Simulation summary

Within r2SCAN+rVV10, an O atom (in a molecule with no bond to the surface; bonded to C and Sb; accepting an H bond from O; one of 3 alike) of intact adsorbed Sb(OEt)3 on α-cristobalite SiO₂(101) with 4.9 Q³ silanols/nm² (adsorbate coverage of 0.61 per nm²) is found to have a length of the O–C bond of 1.44 angstrom, a length of the O–Sb bond of 1.99 angstrom, a H···acceptor distance of the hydrogen bond accepted from O of 1.76 angstrom and a height above the topmost non-hydrogen atom of the adsorbate-free surface of 1.7 angstrom.
Within r2SCAN+rVV10, an O atom (bonded to C, and to Si of the surface) of intact adsorbed HCHO on bare Pnma-NiSi(010) (shortest cell edge along b) (adsorbate coverage of 0.89 per nm²) (remark: the thin slab distorts; the surface is metastable, as it has a lower form) is found to have a length of the O–C bond of 1.44 angstrom, an adsorbate–surface O–Si bond length of 1.66 angstrom and a height above the topmost non-hydrogen atom of the adsorbate-free surface of 1.5 angstrom.
Within r2SCAN+rVV10, an O atom (in C6H15O3Ti; bonded to C and Ti, and to Ga of the surface) of the adsorbed product of the step O-Ti(OiPr)3* + H2O → O-Ti(OH)(OiPr)2* + iPrOH (earlier: Ti(OiPr)4 binds at O-H and loses OiPr as iPrOH) on amorphous InGaZnO4 with 6.9 OH per nm² (coverage 0.86 per nm²) (remark: one small patch, and a learned potential made the glass; the surface is metastable, as it has a lower form; the product may have lower forms) is found to have a length of the O–C bond of 1.43 angstrom, a length of the O–Ti bond of 2.06 angstrom, an adsorbate–surface O–Ga bond length of 1.93 angstrom and a height above the topmost non-hydrogen atom of the adsorbate-free surface of 0.6 angstrom.
An O atom (in CO; bonded to C) of the adsorbed product of the step CoCp(CO)2 → Co(C5H5)(CO)* + CO* on Cu(111) (clean surface) (adsorbate coverage of 1.14 per nm²) was studied in r2SCAN+rVV10 (remark: not fully relaxed in its magnetic state; the product may have lower forms), where its length of the O–C bond equals 1.17 angstrom and its height above the topmost non-hydrogen atom of the adsorbate-free surface equals 2.6 angstrom.